Calculated properties

Within AM05, Ba2SrCaSe4 (space group P2/m, No. 10) is found to have a calculated band gap of 1.88 eV.

Within r2SCAN meta-GGA, Rb2SCl4IBr (space group I4mm, No. 107) is found to have a volume of 30.7 Å³/atom.

Within DFT (PBEsol), Ga2NAs (space group R3m) (at 6 GPa) is found to have a volume of 15.7 Å³/atom.

Within DFT (PBEsol), Mg2C3 (space group C2/m, No. 12) (-1.5% biaxial strain in the (100) plane) is found to have a lowest optical phonon at the zone centre (negative if imaginary) of 240.8 cm⁻¹.

Within HSE06 hybrid DFT, Ti2NiAl3 (space group R-3m, No. 166) is found to have an elastic constant C44 of 98.48 GPa, a Poisson's ratio (Hill average) of 0.203, a longitudinal speed of sound in a polycrystal of 7.880 km/s, a transverse speed of sound in a polycrystal of 4.809 km/s and an elastic Debye temperature of 646.1 K.

ZrAl2 (space group P6/mmm) (-4.5% uniaxial strain along [1-100], other dimensions held) was studied in vdW-DF3-opt2, where its density of states within about 0.2 eV of the Fermi level equals 0.365 states/eV per atom, its mean Fermi velocity equals 6.509 10⁵ m/s, its energy relative to the unstrained cell equals 26.54 meV/atom and its uniaxial stress, positive in tension equals -11.51 GPa.

Within r2SCAN meta-GGA, CdHgZnSe3 (space group P3m1, No. 156) is found to have an energy of formation of -0.59 eV/atom.

Ca3W2N6 (space group I4/mmm) was studied in SevenNet-l3i5 (machine-learned potential) (remark: without LO-TO splitting), where its top optical phonon equals 876 cm-1.